Within GGA-PBEsol, the (010) surface of K5H3F2 (C2/m) (7.7 Å film) is found to have a calculated E$_{gap}$ of 2.57 eV. Cl$_\text{F}$ in LaInF$_6$ (Fm$\bar{3}$m) (1 in 24) was studied in WC (remark: doubtful: it includes the strain energy of another functional's geometry), where its energy of substitution equals 1.99 eV. a (100)-oriented Hf$_2$TiGa$_2$ surface (P4/mbm) (6.9 Å film) was studied in HSE, where its net magnetic moment μ equals 0.48 Bohr magnetons per atom. Within GGA-PBEsol, HfZrTa$_2$Nb$_2$ (Cm) is found to have a volume per atom of 18.8 A^3/atom. Within r²SCAN+SOC, CaLaIrCu (Amm2) (remark: doubtful: it includes the strain energy of another functional's geometry) is found to have a heat of formation of -0.43 eV/atom. Within HSE, Nb$_\text{Ge}$ in chalcopyrite CdGeP$_2$ (I$\bar{4}$2d) (1 in 8) is found to have an energy of substitution of 0.17 eV. CdHg$_3$SSe$_3$ (Amm2) was studied in r²SCAN, where its density equals 7.138 g/cc, its avg. NN distance r$_{NN}$ equals 2.622 Å, its unit-cell parameter a equals 4.322 Å, its unit-cell edge length b equals 8.654 Å, its unit cell dimension c equals 12.23 Å and its average distance from Cd to its 4 nearest neighbors equals 2.628 Å. AlB$_3$P$_2$As$_2$ (P3m1) was studied in GGA-PBEsol, where its density of states within about 0.2 eV of the Fermi energy equals 0.210 states/eV per atom, its Voigt–Reuss–Hill shear modulus equals 66.68 GPa, its VRH-averaged elastic modulus E equals 167.4 GPa, its single-crystal elastic constant C11 equals 185.8 GPa, its single-crystal elastic constant C12 equals 47.80 GPa and its single-crystal elastic constant C13 equals 75.95 GPa. Within r²SCAN+SOC, Fe2P-type Pt$_2$Ge is found to have a heat of formation of -0.30 eV/atom. a (10$\bar{1}$0)-oriented PtNi$_5$ surface (P$\bar{3}$m1) (8.9 Å film) was studied in GGA-PBEsol, where its electron work function equals 5.07 eV. Mn$_2$Ge (Fmmm) was studied in GGA-PBEsol, where its volume per atom equals 12.7 A^3/atom. Al$_\text{Cd}$ (3-fold site) in NaCd$_4$As$_3$ (R$\bar{3}$m) (1 in 16) was studied in HSE, where its density of states within about 0.4 eV of the Fermi energy equals 0.125 states/eV per atom. Within r²SCAN, the (110) surface of Y3Rh2In (P4/mmm) (9.5 Å film) is found to have an electron work function of 3.48 eV. Within SOGGA, a (001)-oriented Ca$_3$RhCu surface (Pmmn) (12.9 Å film) is found to have an electron work function of 3.22 eV. Ac4Ag4O4SeS3 (I4mm) was studied in HSEsol, where its calculated E$_{gap}$ equals 2.02 eV. Y$_5$Sc$_3$As$_2$P$_6$ (R$\bar{3}$m) was studied in r²SCAN, where its calculated E$_{gap}$ equals 0.00 eV. Within PET-OMAD-S (machine-learned potential), Sc$_3$Ag$_2$Ga$_4$ (C2/m) is found to have a heat of formation of -0.55 eV/atom. a (10$\bar{1}$0)-oriented Mg$_6$In$_2$Ga surface (P$\bar{6}$2m) (13.9 Å film) was studied in PET-OMat-S (machine-learned potential), where its specific surface energy equals 0.58 J m⁻². Within HSE, a (11$\bar{2}$0)-oriented CsLiSnCl$_6$ surface (P312) (9.8 Å film) is found to have a specific surface energy of 0.18 J m⁻². The (110) surface of Au3Cu2 (I4/mmm) (6.0 Å film) was studied in WC, where its calculated E$_{gap}$ equals 0.00 eV. Within r²SCAN, Zr$_3$W$_3$N$_4$ (C2) is found to have a calculated E$_{gap}$ of 0.00 eV. Within GGA-PBEsol, the (100) surface of Rb2KOCl (Cmcm) (8.2 Å film) is found to have an ionization potential of 1.80 eV. Within GGA-PBEsol, Sb$_\text{Ge}$ in BaAuGe (P2$_1$3) (1 in 8) is found to have a density of states within about 0.4 eV of the Fermi energy of 0.469 states/eV per atom. Within GGA-PBEsol, a (110)-oriented NiAg$_8$ surface (I4/mmm) (12.0 Å film) is found to have an electron work function of 4.46 eV. Within HSE03, ThCr2Si2-type RbCo2Se2 (I4/mmm) is found to have a calculated E$_{gap}$ of 0.00 eV. Within HSEsol, a thin (010)-oriented layer of Ba$_2$InPbP (about 10 Å thick (on the ordered crystal's own axes), with Al for the outermost In) is found to have an ionization potential of 3.34 eV. Within vdW-DF, C$_\text{Ge}$ in hexagonal GeSb$_4$Te$_7$ (P$\bar{3}$m1) (1 in 4) (remark: doubtful: it includes the strain energy of another functional's geometry) is found to have an energy of substitution of 4.16 eV. a (10$\bar{1}$0)-oriented BaCu$_2$Al surface (R$\bar{3}$m) (7.4 Å film) was studied in HSEsol, where its calculated E$_{gap}$ equals 0.00 eV. Within WC, a (110)-oriented Zr$_2$AuAg surface (P4/mmm) (6.5 Å film) is found to have a density of states within about 0.2 eV of the Fermi energy of 1.106 states/eV per atom. Mg2Sc6N (Fm-3m) was studied in HSE, where its density of states within about 0.4 eV of the Fermi energy equals 0.642 states/eV per atom. La$_2$Pd$_5$Pt$_7$Sb$_2$ (Fmm2) was studied in PET-MAD-S 1.6 (machine-learned potential), where its bulk modulus B equals 145 GPa. Within mBEEF, Ca$_\text{Ba}$ in BaMnAl$_3$ (Pm$\bar{3}$m) (1 in 8) (remark: doubtful: it includes the strain energy of another functional's geometry) is found to have an energy of substitution of -0.08 eV.